Calculated properties

At the DFT-PBEsol level, the (100) surface of titanium orthosilicate (TiSiO4) (space group #65) (9.4 Å thin film) shows an electron affinity of 6.88 eV.